Ba4H4At3Br (space group I4mm, No. 107)
functional: r²SCAN+SOC
average volume per atom: 30.2 Å³/atom

CuAuAgPSe4 (space group I-4, No. 82)
functional: DFT-PBEsol
remark: doubtful: the cell and its end members may not have kept one structure
ΔH_mix relative to Ag2CuPSe4 (I-4) and Au2CuPSe4 (I-4): -0.723 meV atom⁻¹

RbCs2PF6 (space group Fm-3m, No. 225)
functional: DFT (LDA)
E_f: -2.89 eV atom⁻¹

strontium calcium magnesium sulfide (SrCaMgS3) (space group C2/c, No. 15)
functional: PET-OMat-S (machine-learned potential)
lowest q = 0 optical phonon frequency ν_opt (minus sign if imaginary): -81.95 cm⁻¹